crystal; symmetry; functional; remark; mean distance from the Tl site to its 4 nearest neighbours [Å]
monoclinic TlBiS; C2/m; r2SCAN+D3(BJ); doubtful; 3.063
monoclinic ZnTlGaSe2Te2; C2; PBEsol; -; 2.773
C10H6Tl2F4N4; C2/m; HSE06+D3; -; 2.117
monoclinic TlGaAl3O8; Cm; r²SCAN; -; 2.095